Within TASK, an O dangling bond (single Si back-bond) near SiO$_{2}$ on Si(111), model no. 2 (0.7 Å deep in a-SiO$_{2}$, measured from interface 2) (remark: one site in one model; shallow levels aren't counted) is found to have a stable charge state at the Si VBM of 0.00 e and a thermodynamically stable charge state for E$_{F}$ at the Si CBM of -1 e. a silicon dangling bond with back bonds to two silicon atoms and one oxygen atom near the interface of HfO$_{2}$/nitrided SiO$_{2}$ on (001) silicon (d = 0.4 Å into Si, interface 1: upper Si(001)/SiO$_{2}$) was studied in HISS (remark: one site in one model; shallow levels aren't counted), where its stable charge state at the Si VBM equals 1 e and its thermodynamically stable charge state for E$_{F}$ at the Si CBM equals 0.00 e. interstitial H near the interface of HfO2 on Si(001) (7.9 Å into the Si from interface 2, the lower (001) face of Si against HfO2, bonded to 2 Si at charge +1, bonded to 1 Si at charge -1) was studied in DFT (r2SCAN) (remark: one site in one model; shallow levels aren't counted; its depth differs with its charge), where its stable charge state at the Si VBM equals 1 e and its thermodynamically stable charge state for E$_{F}$ at the Si CBM equals -1 e. an N vacancy near the interface of Si4O5N2 on Si(001) (0.4 Å into the amorphous Si4O5N2 from interface 1, at a site bonded to 3 Si) was studied in HISS (remark: one site in one model; shallow levels aren't counted; the defect moves or rebonds away from this site), where its stable charge state at the Si VBM equals 1 e and its thermodynamically stable charge state for E$_{F}$ at the Si CBM equals 0.00 e. Within DFT (r2SCAN), a missing Si atom close to the Si$_{3}$N$_{4}$/Si(001) heterointerface (z = 3.8 Å into Si, with z = 0 at interface 1) (remark: one site in one model; shallow levels aren't counted; the defect moves or rebonds away from this site; includes a wider rearrangement of the stack; the carrier is trapped on other atoms nearby) is found to have a stable charge state at the Si VBM of 0.00 e and a thermodynamically stable charge state for E$_{F}$ at the Si CBM of -2 e.